First-principles data

| Formula | Case | Functional | Remark | Result |
|---|---|---|---|---|
| an O vacancy in a stack of monoclinic HfO2(010) between TiN(001) electrodes with 3.7 more O per nm² | 6.7 Å from the electrode's outer plane at interface 1, in the monoclinic HfO2, at a site bonded to 3 Hf, 9.4×10¹³ per cm² | LAK | one site in one model; includes a wider rearrangement of the stack; a lone defect's would differ; not checked against measurements | formation energy at the electrode's Fermi level (against O2 molecules) 5.70 eV; scavenging energy to move this site's O into the electrode (negative if favourable) (on an inner site of the electrode's N, which is pushed towards the interface or into it) 6.97 eV; scavenging energy to move this site's O into the electrode (negative if favourable) (in a vacancy of N that the electrode already has) 1.52 eV; energy to move this site's O to the nearer interface (negative if favourable) 3.43 eV |
| Si substituting for Hf in an orthorhombic Hf0.5Zr0.5O2 capacitor with W(001) electrodes | 1.0 Å from the electrode's outer plane at interface 1, at a site bonded to 6 O, 7.5×10¹³ per cm² | DFT-PBEsol | one site in one model; the defect moves or rebonds away from this site; includes a wider rearrangement of the stack; not checked against measurements | formation energy at the electrode's Fermi level (against Si and hcp Hf) 1.39 eV |
| F at O's lattice site in an m-ZrO2(010) stack between TiN(001) electrodes, excess O 5.5 nm⁻² | N = 9.2×10¹³ cm⁻², m-ZrO2 site coordinated to 3 Zr, 7.3 Å from the electrode's outermost plane at interface 1 | DFT-HSE06 | one site in one model; not checked against measurements | formation energy at the electrode's Fermi level (against F2 molecules and O2 molecules) -0.29 eV |
| interstitial O in a stack of monoclinic HfO2(010) between W(110) electrodes with 5.6 more O per nm² | 1.5 Å from the electrode's outer plane at interface 1, 9.4×10¹³ per cm² | DFT-HSE06 | one site in one model; not checked against measurements | formation energy at the electrode's Fermi level (against O2 molecules) -3.79 eV |
| Nb on Al's site in a stack of amorphous Al2O3 between Mo(110) electrodes with 6.2 more O per nm² | 2.1 Å from the electrode's outer plane at interface 1, at a site bonded to 5 O, 8.9×10¹³ per cm² | LAK | one site in one model; not checked against measurements | formation energy at the electrode's Fermi level (against bcc Nb and fcc Al) 1.55 eV |
| O_i in an a-HfO2 stack with TaN(001) electrodes on both sides | distance 6.6 Å to the electrode's outermost atomic plane, interface 1, in the a-HfO2 layer, 8.0×10¹³ cm⁻² | DFT-HSE06 | one site in one model; the defect moves or rebonds away from this site; includes a wider rearrangement of the stack; only one void was searched; not checked against measurements | formation energy at the electrode's Fermi level (against O2 molecules) -3.76 eV |
| F_O substitution in the W(110)/amorphous SiO2/W(110) sandwich containing 1.8 extra O per nm² | in a-SiO2, 9.6 Å from the outermost atomic plane of the electrode at interface 1, coordinated by 2 Si, 8.8×10¹³ cm⁻² | LAK | one site in one model; the defect moves or rebonds away from this site; not checked against measurements | formation energy at the electrode's Fermi level (against F2 molecules and O2 molecules) 1.90 eV |
| W vacancy in a stack of amorphous Al2O3 between W(110) electrodes with 6.2 more O per nm² | in the interfacial atomic layer of the electrode at interface 1, 2 O and 6 W nearest neighbours, areal density 8.8×10¹³ cm⁻² | DFT-HSE06 | one site in one model; includes a wider rearrangement of the stack; a hybrid's energy for a metal is a doubtful reference; not checked against measurements | formation energy at the electrode's Fermi level (against bcc W) 1.24 eV |
| O vacancy in an Mo(110)/amorphous SiO2/Mo(110) stack with 1.8 more O per nm² | in a-SiO2, 7.7 Å from the outermost atomic plane of the electrode at interface 2, coordinated by 2 Si, 8.9×10¹³ cm⁻² | DFT-HSE06 | one site in one model; includes a wider rearrangement of the stack; not checked against measurements | formation energy at the electrode's Fermi level (against O2 molecules) 5.25 eV; scavenging energy to move this site's O into the electrode (negative if favourable) (between the electrode's inner atoms) 4.64 eV |
| oxygen vacancy in TiN(001)/a-Ta2O5/TiN(001) stack with 5.2 extra O atoms per nm² | in a-Ta2O5, 8.4 Å from the outermost atomic plane of the electrode at interface 2, coordinated by 3 Ta, 8.6×10¹³ cm⁻² | LAK | one site in one model; includes a wider rearrangement of the stack; a lone defect's would differ; not checked against measurements | formation energy at the electrode's Fermi level (against O2 molecules) 3.16 eV; scavenging energy to move this site's O into the electrode (negative if favourable) (on an inner site of the electrode's N, which is pushed towards the interface or into it) 3.50 eV; scavenging energy to move this site's O into the electrode (negative if favourable) (in a vacancy of N that the electrode already has) -1.44 eV; energy to move this site's O to the nearer interface (negative if favourable) -0.22 eV |
| substitutional N on the O site in the Pt(111)/m-HfO2(010)/Pt(111) metal–insulator–metal stack | 1.3 Å from the outermost electrode layer at interface 1, site with 2 Hf + 1 Pt nearest neighbours, areal density 9.4×10¹³ cm⁻² | DFT-PBEsol | one site in one model; the defect moves or rebonds away from this site; not checked against measurements | formation energy at the electrode's Fermi level (against N2 molecules and O2 molecules) 2.69 eV |
| nitrogen vacancy in an O-rich TiN(001)/a-SiO2/TiN(001) stack (1.7 additional O per nm²) | depth in electrode 4.2 Å (from interface 1), coordination 6 Ti, sheet density 8.6×10¹³ cm⁻² | DFT-HSE06 | one site in one model; not checked against measurements | formation energy at the electrode's Fermi level (against N2 molecules) 2.74 eV |